DFT results

With r2SCAN+U+rVV10, we obtain for MnMoSeO6 [P21212] a density of 4.74 g/cm³ and an energy above competing phases of 57 meV/atom. Calculations on the (010) surface plane of TiGeTe$_4$ [Cmc2$_1$, orthorhombic] with the study of adsorption in BEEF-vdW (on RPBE's structures) yield a spread of the adsorption energy of H over BEEF-vdW's ensemble of 0.17 eV. Calculations on the (0001) surface plane of hexagonal magnesium diboride with r2SCAN (remark: on (0001), next to B and Mg) yield a barrier to splitting gaseous H2 in r2SCAN of 0.424 eV, an energy of H2's fragments side by side in r2SCAN of -1.34 eV and a transition-state energy for splitting H2 in r2SCAN of 0.42 eV. Calculations on the (110) surface plane of ZnCu$_2$SiTe$_4$ [I-4, tetragonal] with r2SCAN+rVV10 yield a surface energy of 0.6 J/m². Calculations on ZrOTe [P4/nmm] with HSE06 yield a calculated band gap of 1.3 eV. Calculations on GaNaGeS$_4$ [I-4, tetragonal] with r2SCAN+rVV10 yield a volume of 24 Å³ per atom. Calculations on an As$_{\mathrm{Se}}$ center in Ge$_4$Se$_9$ [Pca2$_1$, orthorhombic] with the study of a defect (r2SCAN+rVV10, against HSE06's band edges) yield a defect's formation energy in mid-gap, under the growth that favours it of 1.53 eV. Calculations on Ag3P11 [Cm] with r2SCAN yield a shear modulus of 36 GPa and a Young's modulus of 90 GPa. With r2SCAN+rVV10, we obtain for a N$_{\mathrm{i}}$ center in Zn$_4$TeSe$_3$ [R3m, rhombohedral] a binding energy of one added N atom of -3.33 eV, a volume that one added N atom takes up of 11.1 Å³ and a change of the cell's net moment with one N atom added of 1 μB. With r2SCANh, we obtain for Be$_8$VSi$_7$As$_{12}$P$_4$ [P1, triclinic] a largest atomic moment of 1.26 μB, a magnetisation of 0.00 T and a lead of parallel spins over the best other order of -23 meV per magnetic atom. With r2SCAN, we obtain for the (110) surface plane of GaInAg$_2$Se$_4$ [I-4, tetragonal] (remark: perhaps lowered by a distortion) a surface energy of 0.6 J/m². With r2SCAN, we obtain for ZrTa63N64 [Fm-3m] (no spin) a density of 15.00 g/cm³, a cohesive energy of 7.36 eV/atom and a states at Fermi level of 0.315 per eV per atom. Calculations on a C$_{\mathrm{i}}$ center in V$_2$Ti$_2$C$_3$ [C2/m, monoclinic] with r2SCAN yield a binding energy of one added C atom of 0.49 eV, a volume that one added C atom takes up of -0.2 Å³ and a change of the cell's net moment with one C atom added of 0.00 μB. With HSE06, we obtain for PtZnNa$_2$O$_4$ [P2/c, monoclinic] a net magnetic moment of 0.0 μB per atom. Calculations on Ta$_3$Mg$_5$N$_8$ [R-3m, rhombohedral] with PBEsol yield a shear modulus of 151 GPa and a Young's modulus of 365 GPa. Calculations on Tm5Rh4Ge10 [P4/mbm] with r2SCAN yield a density of 9.35 g/cm³, an energy above competing phases of -7 meV/atom and a states at Fermi level of 0.34 per eV per atom.